Calculated properties

W(110) with a (2×1) array of threefold-coordinated O adatoms at a coverage of 0.5 ML, reaction C4H9S* → C4H8 + S* + H* at a full inhibitor layer of butanethiol (bound by BuSH → C4H9S* + ½ H2; 5.3 per nm²), 1.70 nm² cell by r²SCAN+rVV10 → length of the new H-O bond in the product 0.97 Å
amorphous Si3N4 with 4.3 NH2 and 4.3 NH per nm², carrying the product of N-H* + Ru(dmpd)2 → N-Ru(dmpd)* + Hdmpd, reaction Ru(dmpd)* + H2 → RuH* + Hdmpd, 1.16 nm² cell by optB88-vdW//r²SCAN+rVV10 (remark: not checked against measurements; its edge-sharing tetrahedra may be unusually reactive; one patch of a glass that a learned potential made; the precursor's own reaction is doubtful; the slab has a lower form) → reaction energy (from the separated reactants to the adsorbed products) 0.31 eV, reaction energy (from the separated reactants to the separated products) 2.75 eV, desorption energy of the gaseous product 2.44 eV
amorphous HfO2 with 6.7 OH/nm², tetrakis(dimethylamido)hafnium adsorbed on a full inhibitor layer of 1-hexyne (bound by BuCCH + OH* → C6H9* + H2O; 5.0 per nm²), 1.19 nm² cell, gas at 10 Pa by transition-state theory on r²SCAN+rVV10 (remark: not checked against measurements; one patch of a glass that a learned potential made; with estimated vibrations) → log10 of the equilibrium fractional coverage by the intact molecule, ignoring reactions (250 °C) -8.5
clean (100) surface of TiN, reaction [C4H9S]* + CCTBA → [C4H9S]Co2(CO)5(C6H10)* + CO (CCTBA = dicobalt hexacarbonyl tert-butylacetylene) at a full inhibitor layer of butanethiol (bound by BuSH → C4H9S* + ½ H2; 5.6 per nm²), less one molecule per cell,, 1.78 nm² cell by rev-vdW-DF2//r²SCAN+rVV10 (remark: not checked against measurements; a structure isn't fully relaxed; from a constrained structure, not a true saddle; its electronic state is in doubt; the reference layer relaxed to a lower form) → activation barrier (from the adsorbed state) 4.73 eV
clean (111) surface of copper, reaction SiMe2Cl2 → C2H5Cl2Si* + H* (by C-H scission; SiMe2Cl2 = dichlorodimethylsilane), 0.88 nm² cell, gas at 10 Pa by transition-state theory on rev-vdW-DF2//r²SCAN+rVV10 (remark: this method missed its lab check on sticking probabilities; assumes that the H is carried off; with estimated vibrations) → log10 of the net rate per site in s⁻¹, ignoring competing reactions (150 °C) -12.4, log10 of the net rate per site in s⁻¹, ignoring competing reactions (250 °C) -9.9, log10 of the net rate per site in s⁻¹, ignoring competing reactions (350 °C) -8.2, log10 of the net rate per site in s⁻¹, ignoring competing reactions (450 °C) -6.9
amorphous MoO3 with 4.1 OH per nm² (a model of molybdenum's native oxide), MoCl5 adsorbed on a full inhibitor layer of bis(dimethylamino)dimethylsilane (bound by SiMe2(NMe2)2 + H* → SiC4H12N* + C2H7N; 2.0 per nm²), less one molecule per cell,, 1.46 nm² cell by transition-state theory on r²SCAN+rVV10 (remark: not checked against measurements; it binds more strongly between the inhibitors; one patch of a glass that a learned potential made; rates may be too high at low temperature; with estimated vibrations) → Arrhenius activation energy of molecular desorption (400 °C) 1.38 eV, log10 of the prefactor of molecular desorption in s⁻¹ (400 °C) 17.3, log10 of the rate constant of molecular desorption in s⁻¹ (250 °C) 4.0, log10 of the rate constant of molecular desorption in s⁻¹ (400 °C) 7.0, log10 of the rate constant of molecular desorption in s⁻¹ (550 °C) 8.8
Si0.5Ge0.5(100)-(2×1), with one H on each dimer atom, reaction Ge-H* + RuO4 → Ge-(RuO4·H)*, 1.22 nm² cell, gas at 10 Pa by transition-state theory on optB88-vdW//r²SCAN+rVV10 (remark: r2SCAN+rVV10 missed its lab check on sticking probabilities; a lower, reacted state exists; one random arrangement of the alloy; with estimated vibrations) → log10 of the net rate per site in s⁻¹, ignoring competing reactions (150 °C) 4.3, log10 of the net rate per site in s⁻¹, ignoring competing reactions (250 °C) 4.2, log10 of the net rate per site in s⁻¹, ignoring competing reactions (350 °C) 3.9, log10 of the net rate per site in s⁻¹, ignoring competing reactions (450 °C) 2.9
(0001) face of ruthenium with atomic oxygen adsorbed in one of every four hcp hollows (2×2 periodicity), reaction [C4H9S]* + MoO2Cl2 → Cl* + [C4H9S]MoO2Cl at a full inhibitor layer of butanethiol (bound by BuSH → C4H9S* + ½ H2; 5.7 per nm²), 1.76 nm² cell, gas at 10 Pa by transition-state theory on optB88-vdW//r²SCAN+rVV10 (remark: not checked against measurements; from a constrained structure, not a true saddle; the top may be a constrained point on the way into the layer; with estimated vibrations) → log10 of the net rate per site in s⁻¹, ignoring competing reactions (250 °C) -19.4, log10 of the net rate per site in s⁻¹, ignoring competing reactions (400 °C) -15.0, log10 of the net rate per site in s⁻¹, ignoring competing reactions (550 °C) -12.2
Si(100)-(2×1), with one Cl on each dimer atom, bis(ethylbenzene)molybdenum adsorbed, 1.18 nm² cell by transition-state theory on HSE06-D3(BJ)//r²SCAN+rVV10 (remark: not checked against measurements; a structure isn't fully relaxed; an electron probably moves on adsorption; its electronic state is in doubt) → Arrhenius activation energy of molecular desorption (250 °C) 0.93 eV, log10 of the rate constant of molecular desorption in s⁻¹ (150 °C) 7.0, log10 of the rate constant of molecular desorption in s⁻¹ (250 °C) 9.1, log10 of the rate constant of molecular desorption in s⁻¹ (350 °C) 10.6, log10 of the rate constant of molecular desorption in s⁻¹ (450 °C) 11.6
methylated amorphous SiO2 (a model of SiOCH), with 2.8 Si-CH3 and 1.4 OH per nm², carrying the product of O-H* + Ru(EtCp)(NC4H4) → O-Ru(EtCp)* + pyrrole, reaction Ru(EtCp)* + H2 → RuH(EtCp)* + H* (with that H on an atom that held the fragment), 1.45 nm² cell, gas at 10 Pa by transition-state theory on HSE06-D3(BJ)//r²SCAN+rVV10 (remark: not checked against measurements; one patch of a glass that a learned potential made; the product can fall back, so it assumes a further step that takes 1 s; the reference surface relaxed to a lower form; the slab may have a lower form) → log10 of the net rate per site in s⁻¹, ignoring competing reactions (150 °C) -15.2, log10 of the net rate per site in s⁻¹, ignoring competing reactions (250 °C) -14.3, log10 of the net rate per site in s⁻¹, ignoring competing reactions (350 °C) -13.6, log10 of the net rate per site in s⁻¹, ignoring competing reactions (450 °C) -13.2
clean (110) surface of molybdenum, reaction MoCl5 → MoCl4* + Cl* at a full inhibitor layer of butyltrihydroxysilane (bound by Si(nBu)(OH)3 → SiC4H11O3* + ½ H2; 5.2 per nm²), 1.54 nm² cell by r²SCAN+rVV10 (remark: includes a rearrangement of the surface; the inhibitors move aside, over an unknown barrier; the reference layer relaxed to a lower form) → reacting Mo-Cl distance at the transition state (shorter of two) 2.48 Å, reacting Mo-Cl distance at the transition state (longer of two) 2.78 Å, reacting Mo-Mo distance at the transition state 3.26 Å
clean (111) surface of platinum, reaction C4H7O* + H2 → butanal + H* at a full inhibitor layer of butanal (bound by butanal → C4H7O* + ½ H2; 5.4 per nm²), 1.67 nm² cell by optB88-vdW//r²SCAN+rVV10 (remark: r2SCAN+rVV10 missed its lab check on layers' densities and losses; a barrierless path may exist; a higher saddle may lie on the way; an unconfirmed saddle) → transition-state energy (relative to the separated reactants) 0.67 eV
hydroxylated h-La2O3(0001) with 10.0 OH nm⁻², reaction Ru(dmbd)(CO)3 → RuC9H10O3* (in which the surface's O-H bond parts; Ru(dmbd)(CO)3 = tricarbonyl(2,3-dimethylbutadiene)ruthenium), 1.20 nm² cell, gas at 10 Pa by transition-state theory on ωB97M-V//r²SCAN+rVV10 (remark: r2SCAN+rVV10 missed its lab check on sticking probabilities; the slab has a lower form; the surface has many forms, and lower ones may exist) → Arrhenius activation energy of the reaction from the adsorbed state (250 °C) 0.74 eV, log10 of the rate constant of the reaction from the adsorbed state in s⁻¹ (250 °C) 4.4, log10 of the reverse rate constant in s⁻¹ (250 °C) 5.0, log10 of the forward rate per site in s⁻¹, ignoring the reverse reaction (250 °C) -2.1
amorphous Al2O3 with 7.2 OH/nm², reaction O-[C3H9Si]* + WOCl4 → O-WCl4(O[C3H9Si])* at a full inhibitor layer of (dimethylamino)trimethylsilane (bound by SiMe3(NMe2) + H* → SiC3H9* + C2H7N; 2.7 per nm²), 1.11 nm² cell, gas at 10 Pa by transition-state theory on HSE06-D3(BJ)//r²SCAN+rVV10 (remark: not checked against measurements; one patch of a glass that a learned potential made; the product can fall back, so it assumes a further step that takes 1 s; the slab has a lower form; with estimated vibrations) → log10 of the net rate per site in s⁻¹, ignoring competing reactions (250 °C) -10.0, log10 of the net rate per site in s⁻¹, ignoring competing reactions (400 °C) -8.1, log10 of the net rate per site in s⁻¹, ignoring competing reactions (550 °C) -8.2